Computed values

splitting of adsorbed CO into carbon and oxygen adatoms on the (10-15) surface of ruthenium precovered with 8.9 CO per square nanometer, periodic surface cell of 1.35 square nanometres by r2SCAN+rVV10//rev-vdW-DF2 (remark: the same calculation in rev-vdW-DF2 missed its lab check on clean surfaces' barriers; the layer rearranges into a higher form than its reference, and a lower one may exist; the search may have missed a lower arrangement of the layer; any barrier to entering the layer is left out) -> transition-state energy relative to the gas-phase reactant -0.84 eV
MoO2Br2* → MoOBr2* + O* on Mo(110) precovered with 10.7 O/nm², periodic surface cell of 1.12 square nanometres by rev-vdW-DF2 (remark: this method missed its lab check on clean surfaces' barriers; the layer has a lower arrangement that the search missed; the saddle has no imaginary mode on a rigid slab; the layer rearranges into a higher form than its reference, and a lower one may exist; an earlier saddle may be higher) -> transition-state energy relative to the gas-phase reactant -2.31 eV, ΔΔE_TS (covered − clean, each vs. gas phase) 2.77 eV
reaction Rh(MeCp)(chd)* → Rh(chd)* + (MeCp)* on Rh(111), chd: 1,3-cyclohexadiene by RPBE//rev-vdW-DF2 (remark: the path may rise further; only an estimate, as no saddle converged) -> transition-state energy relative to the gas-phase reactant 0.94 eV